Computed values

formula, symmetry, system, functional, remark, result
strontium carbide-I, -, "+2% strain along [110], no Poisson relaxation", CHGNet 0.3.0 (machine-learned potential), -, energy difference ΔE with respect to the unstrained lattice 1.163 meV/atom; uniaxial stress σ (positive in tension) 1.022 GPa
rock-salt SrS, Fm-3m, +1.2% uniaxial strain along [111], LDA, -, energy difference ΔE with respect to the unstrained lattice 0.655 meV/atom; uniaxial stress σ (positive in tension) 0.852 GPa
ordered Ga0.5Al0.5N, "P4/mmm, #123", "+1.5% strain along [110], no Poisson relaxation", PBEsol, -, energy difference ΔE with respect to the unstrained lattice 2.115 meV/atom; uniaxial stress σ (positive in tension) 5.507 GPa
zinc-blende indium phosphide, -, "(111) plane strained biaxially by +1.5%, remaining dimensions unchanged", PBEsol, -, energy difference ΔE with respect to the unstrained lattice 5.204 meV/atom; average in-plane stress (tensile positive) 2.245 GPa
AlB2-type TiB2, P6/mmm, "+2.4% uniaxial strain along [1-100], other dimensions held", PET-MAD-S 1.6 (machine-learned potential), -, energy difference ΔE with respect to the unstrained lattice 7.569 meV/atom; uniaxial stress σ (positive in tension) 11.68 GPa
rhombohedral germanium telluride, -, "(0001) biaxial strain, ε = -1.6%", MACE-MPA-0 (machine-learned potential), -, energy difference ΔE with respect to the unstrained lattice 3.032 meV/atom; average in-plane stress (tensile positive) -1.044 GPa
rock-salt barium selenide, "Fm-3m, #225", uniaxial strain ∥ [111]: -2%, PBEsol, -, energy difference ΔE with respect to the unstrained lattice 1.860 meV/atom; uniaxial stress σ (positive in tension) -0.787 GPa
rhombohedral aluminum carbide, "R-3m, #166", "(0001) plane strained biaxially by +1%, remaining dimensions unchanged", PET-MAD-S 1.6 (machine-learned potential), -, energy difference ΔE with respect to the unstrained lattice 2.827 meV/atom; average in-plane stress (tensile positive) 3.896 GPa
C, Fd-3m, "+2% biaxial strain in the (001) plane, other dimensions held", Tersoff (force field), -, energy difference ΔE with respect to the unstrained lattice 16.41 meV/atom; average in-plane stress (tensile positive) 22.22 GPa
C3Si2Ti, "P3m1, #156", "(0001) biaxial strain, ε = +1.5%", LDA, -, energy difference ΔE with respect to the unstrained lattice 7.242 meV/atom; average in-plane stress (tensile positive) 6.920 GPa
Mg3ZnO4, P4/mmm, -1.6% biaxial strain in the (001) plane, PW91, -, energy difference ΔE with respect to the unstrained lattice 4.596 meV/atom; average in-plane stress (tensile positive) -5.015 GPa
hexagonal diamond Si, P63/mmc, +0.75% shear strain between [1-100] and [11-20], PET-MAD-S 1.6 (machine-learned potential), -, energy difference ΔE with respect to the unstrained lattice 0.117 meV/atom; τ 0.333 GPa
rutile SnO2, P42/mnm, +1% uniaxial strain along [001], rigid-ion Morse (force field), -, energy difference ΔE with respect to the unstrained lattice 1.297 meV/atom; uniaxial stress σ (positive in tension) 3.450 GPa
hcp Y, P63/mmc, -0.75% biaxial strain in the (11-20) plane, MACE-MPA-0 (machine-learned potential), -, energy difference ΔE with respect to the unstrained lattice 1.015 meV/atom; average in-plane stress (tensile positive) -0.673 GPa
antifluorite Rb2Se, Fm-3m, -0.75% biaxial strain in the (001) plane, PET-OMat-S+D3(BJ) (machine-learned potential), -, energy difference ΔE with respect to the unstrained lattice 0.403 meV/atom; average in-plane stress (tensile positive) -0.204 GPa
2H-silicon carbide, "P6_3mc, #186", "(10-10) biaxial strain, ε = +3%", PBE, -, energy difference ΔE with respect to the unstrained lattice 29.56 meV/atom; average in-plane stress (tensile positive) 14.54 GPa
zinc-blende ZnS, "F-43m, #216", "(001) biaxial strain, ε = -1.2%", LDA, -, energy difference ΔE with respect to the unstrained lattice 1.748 meV/atom; average in-plane stress (tensile positive) -1.265 GPa
KTaO3, Pm-3m, -1% biaxial strain in the (001) plane, PBEsol, -, energy difference ΔE with respect to the unstrained lattice 4.435 meV/atom; average in-plane stress (tensile positive) -5.375 GPa
L10 titanium aluminide, -, "(001) plane strained biaxially by +3%, remaining dimensions unchanged", r2SCAN, doubtful, energy difference ΔE with respect to the unstrained lattice 23.70 meV/atom
ordered In0.5Al0.5Sb, "P-4m2, #115", "(001) biaxial strain, ε = -0.75%", PBEsol, -, energy difference ΔE with respect to the unstrained lattice 0.788 meV/atom; average in-plane stress (tensile positive) -0.529 GPa
AlBAs2, P-4m2, +1% biaxial strain in the (001) plane, PET-OMAD-S (machine-learned potential), -, energy difference ΔE with respect to the unstrained lattice 1.706 meV/atom; average in-plane stress (tensile positive) 1.500 GPa
cubic SrF2, Fm-3m, -1.2% biaxial strain in the (001) plane, PBE, -, energy difference ΔE with respect to the unstrained lattice 1.982 meV/atom; average in-plane stress (tensile positive) -1.572 GPa
ordered CdS0.5Se0.5, "P-4m2, #115", "(001) biaxial strain, ε = -0.8%", Stillinger-Weber (force field), -, energy difference ΔE with respect to the unstrained lattice 1.120 meV/atom; average in-plane stress (tensile positive) -0.864 GPa
lithium antimonide, "Fm-3m, #225", uniaxial strain ∥ [111]: +1%, vdW-DF-cx, -, energy difference ΔE with respect to the unstrained lattice 1.155 meV/atom; uniaxial stress σ (positive in tension) 0.879 GPa
zinc-blende ZnSe, -, "(110) biaxial strain, ε = +2%", Stillinger-Weber (force field), -, energy difference ΔE with respect to the unstrained lattice 6.039 meV/atom; average in-plane stress (tensile positive) 2.137 GPa
fcc iridium, "Fm-3m, #225", "(001) biaxial strain, ε = -1.5%", MEAM (force field), -, energy difference ΔE with respect to the unstrained lattice 13.37 meV/atom; average in-plane stress (tensile positive) -10.38 GPa
wurtzite ZnO, P63mc, "+3.6% biaxial strain in the (0001) plane, other dimensions held", PBEsol, doubtful, energy difference ΔE with respect to the unstrained lattice 25.99 meV/atom
AlHSiSr, "P3m1, #156", "(0001) biaxial strain, ε = -1.5%", PBE, -, energy difference ΔE with respect to the unstrained lattice 4.703 meV/atom; average in-plane stress (tensile positive) -2.675 GPa
rock-salt titanium nitride, "Fm-3m, #225", uniaxial strain ∥ [111]: +2.4%, MEAM (force field), -, energy difference ΔE with respect to the unstrained lattice 7.696 meV/atom; uniaxial stress σ (positive in tension) 10.73 GPa
BaCu2S2, "I4/mmm, #139", "(001) biaxial strain, ε = +2%", PBEsol, -, energy difference ΔE with respect to the unstrained lattice 5.557 meV/atom; average in-plane stress (tensile positive) 2.450 GPa
zinc-blende ZnTe, -, uniaxial strain ∥ [111]: +2%, PBE, -, energy difference ΔE with respect to the unstrained lattice 2.386 meV/atom; uniaxial stress σ (positive in tension) 1.458 GPa
B2 PdCu, Pm-3m, +2.4% biaxial strain in the (001) plane, MEAM (force field), -, energy difference ΔE with respect to the unstrained lattice 2.361 meV/atom; average in-plane stress (tensile positive) 1.433 GPa